Crystal & Symmetry & Theory & Result \\
\hline
C16H14CoN4O2S2 & P-1, #2 & r2SCAN+rVV10 & elastic constant (C24) -6.7 GPa; elastic constant (C25) -3.2 GPa; elastic constant (C26) 4.9 GPa; elastic constant (C34) -1.8 GPa; elastic constant (C35) -0.8 GPa; elastic constant (C36) 0.8 GPa \\
CaCo2B2 & I4/mmm & r2SCAN meta-GGA & plasma frequency 2.03 eV; rms Fermi velocity 3.73 ×10⁵ m/s; resistivity times mean free path 46.6 ×10⁻¹⁶ Ω m²; lowest plasma frequency 1.63 eV; highest plasma frequency 2.20 eV; resistivity times mean free path along best axis 40.6 ×10⁻¹⁶ Ω m² \\
Sn5Te7 & C2/m, #12 & r2SCAN+rVV10 & elastic constant (C44) 10.4 GPa; elastic constant (C55) 13.6 GPa; elastic constant (C66) 20.2 GPa; elastic constant (C15) -1.2 GPa; elastic constant (C25) 2.1 GPa; elastic constant (C35) -0.7 GPa \\
Y4Fe3IrSi4 & P-4m2 & r2SCAN meta-GGA & plasma frequency 1.68 eV; rms Fermi velocity 1.82 ×10⁵ m/s; resistivity times mean free path 35.0 ×10⁻¹⁶ Ω m²; lowest plasma frequency 1.37 eV; highest plasma frequency 1.81 eV; resistivity times mean free path along best axis 30.9 ×10⁻¹⁶ Ω m² \\
Gd2Cu2Tl & Cmmm & r2SCAN meta-GGA & field gradient Vzz (Gd) -1.51 ×10²¹ V/m²; field gradient's asymmetry (Gd) 0.18; quadrupole coupling size (Gd) 46.4 MHz; highest NQR line (Gd) 23.3 MHz; field gradient Vzz (Cu) 5.77 ×10²¹ V/m²; field gradient's asymmetry (Cu) 0.26 \\
disodium hexafluorozirconate & P21/c, #14 & r2SCAN meta-GGA & energy above hull 1 meV/atom; cohesive energy 5.10 eV/atom; density 3.53 g/cm³ \\
Cs3Rb2NpS6 & C2/m, #12 & r2SCAN+rVV10 & electron density of states mass 30 m_e; effective density of conduction states at 300 K 4.2e+21 per cm³; distance to the next conduction band 0.38 eV; hole mass 5.0 m_e; hole density of states mass 11 m_e; effective density of valence states at 300 K 8.8e+20 per cm³ \\
Ca2CuF8 & C2/m & r2SCAN meta-GGA & magnetic moment 0.00 μB/atom \\
La3HfN4 & Pmn21, #31 & r2SCAN meta-GGA & volume 19.8 Å³/atom \\
Ba2NiPt & R3m, #160 & r2SCAN+rVV10 & electrons outside the atoms per formula unit 0.07 \\
Mn4Co3Rh & I4/mmm, #139 & r2SCAN meta-GGA & formation energy -0.17 eV/atom \\
Y5RuPt2 & Pbam, #55 & r2SCAN meta-GGA & nearest neighbours (Y–Ru) 2.70 Å; nearest neighbours (Y–Pt) 2.96 Å \\
HfFePtAl & F-43m, #216 & r2SCAN meta-GGA & states at the Fermi level per eV per atom of its element (Hf 5d) 0.29; states at the Fermi level per eV per atom of its element (Fe 3d) 0.62; states at the Fermi level per eV per atom of its element (Pt 5d) 0.15; states at the Fermi level per eV per atom of its element (Al 3p) 0.15 \\
LaSbTe & P4/nmm & r2SCAN+rVV10 & absorption of a small sphere in water (400 to 700 nm) 14 μm²/μm³; absorption of a small sphere in water (700 to 1350 nm) 9.3 μm²/μm³ \\
Y3CoSi3 & C2/m & r2SCAN meta-GGA & states at the Fermi level 0.51 per eV per atom \\
NaTcH2Cl8 & C2/m, #12 & r2SCAN+rVV10 & formation energy -1.00 eV/atom \\
Sc6IrGa3 & P21/m, #11 & r2SCAN meta-GGA & states at the Fermi level 0.50 per eV per atom \\
barium metavanadate & C2/m, #12 & r2SCAN meta-GGA & field gradient Vzz (Ba) -20.9 ×10²¹ V/m²; field gradient's asymmetry (Ba) 0.51; quadrupole coupling size (Ba) 119 MHz; highest NQR line (Ba) 62.1 MHz; field gradient Vzz (V) -4.66 ×10²¹ V/m²; field gradient's asymmetry (V) 0.50 \\
Mg2ZrPt & Cmcm & r2SCAN meta-GGA & quadrupole coupling size (Zr) 50.0 MHz; highest NQR line (Zr) 14.6 MHz \\
PtSe2F & P-1 & r2SCAN+rVV10 & mean Bader basin volume (Pt) 18.8 Å³; mean Bader basin volume (Se) 21.5 Å³; mean Bader basin volume (F) 14.2 Å³ \\
C16H13Br2NO & P21/m & HSE06 hybrid DFT & computed band gap 2.93 eV \\
C7H2F4N2O & P21/c & HSE06 hybrid DFT & computed least direct gap 4.83 eV; computed band gap with spin-orbit coupling 4.74 eV \\
Y2TaNi9 & P4/mmm & r2SCAN meta-GGA & shear modulus 78.1 GPa; Young's modulus 201 GPa; Poisson ratio 0.29; density 9.26 g/cm³; hydrostatic bulk modulus 157 GPa; universal anisotropy index 0.11 \\
Sc4NbN5 & Immm & HSE06 hybrid DFT & computed band gap 0.00 eV \\